Simulation summary

We ran RPBE at r²SCAN's lattice on the nitrogen–hydrogen complex (N_C–H_i) in 4H-carborundum (4H polytype, charge 0, Cs symmetry, local vibrational mode: the highest of 4) and found that its harmonic wavenumber is 1692 cm-1.
When the band of the O-H stretch of hydrogen-bonded OH bonded to two Hf (the lower in wavenumber of 2 such; one mode per cell) at the reacting site after the step O-H* + MoO2Cl2 → O-MoO2Cl* + HCl on hydroxylated (-111)-oriented monoclinic HfO2 surface with 2.3 × 10¹⁴ terminal and 2.3 × 10¹⁴ bridging OH per cm² (A_cell = 1.3 nm²) is calculated with rev-vdW-DF2 (remark: such values missed their lab check in r2SCAN+rVV10; the product may have lower forms), the harmonic wavenumber is 3065 cm-1.
When the carbon–nitrogen complex (C_Si–N_i) in diamond cubic elemental silicon (Fd-3m) (charge +1, Cs symmetry, local vibrational mode: the 3rd highest of 5, mainly a stretch of Si-C) is calculated with PBEsol at r²SCAN's lattice, the harmonic wavenumber (64-site cell, one k-point) is 695 cm-1.
We ran PBEsol on the band of the rock of CH3 bonded to Si (the 3rd highest in wavenumber of 4 such; one mode per cell) at the reacting site after the step N-H* + SiMe3(NMe2) → N-SiMe2(NMe2)* + CH4 on β-Si3N4(0001) with NH2 and NH coverages of 6.0 and 6.0 nm⁻² (A_cell = 1.5 nm²) (remark: such values missed their lab check in r2SCAN+rVV10; the product may have lower forms) and found that its harmonic wavenumber is 719 cm-1.
We ran r²SCAN+rVV10 on the band of the rock of CH3 bonded to O (4 modes per cell) at the reacting site after the step O-H* + SiPh(OMe)3 → O-SiPh(OMe)2* + MeOH on amorphous SiO2 with 4.1 OH per nm² (1.5 nm² cell) (remark: such values missed their lab check in r2SCAN+rVV10; one small patch, and a learned potential made the glass; the product may have lower forms) and found that its harmonic wavenumber (intensity-weighted mean) is 1205 cm-1 and its harmonic wavenumber with D in place of H is 929 cm-1.
When the band of the Si-O stretch of O bonded to two Al and Si (mixed with the skeletal bend at Si bonded to three C and O; one mode per cell) at the reacting site after the step O-H* + SiMe3Cl → O-SiMe3* + HCl on hydroxylated α-Al2O3(0001), with 15.3 bridging OH per nm² (1.4 nm² cell) is calculated with HSE06-D3(BJ) (remark: such values missed their lab check in r2SCAN+rVV10; the product may have lower forms), the harmonic wavenumber is 930 cm-1.